First-principles data

bare Cu(111) slab, reaction Ru(tmm)(CO)3 → Ru(tmm)(CO)2* + CO* (Ru(tmm)(CO)3 = tricarbonyl(trimethylenemethane)ruthenium) at a full inhibitor layer of 1,2,4-triazole (bound by triazole → C2H2N3* + ½ H2; 5.4 per nm²), 1.48 nm² supercell | r²SCAN+rVV10 (remark: a spectator ligand has slipped on or left its metal; the inhibitors move aside, over an unknown barrier) | Bader charge of the reacting Cu atom at the transition state 0.02 e | Bader charge of the reacting Ru atom at the transition state 0.91 e | Bader charge of the reacting C atom at the transition state 1.12 e